First-principles data

MnPdNi4 [F-43m], spins tetrahedral
functional: HSE
density of states within about 0.4 eV of the Fermi level: 0.324 states/eV per atom
largest spin moment on one atom: 4.264 μB